* one H atom on free-standing monolayer 1H-WS2 with one S vacancy in the upper face: transition-state theory on rev-vdW-DF2 on r²SCAN+rVV10 geometries (remark: not checked against measurements; rough, by a factor of ten or more; no tunnelling) log10 of the rate of crossing the barrier through the sheet in s⁻¹ (from where it lands from above, 25 °C) -25.2, log10 of the rate of crossing the barrier through the sheet in s⁻¹ (from where it lands from above, 400 °C) -4.0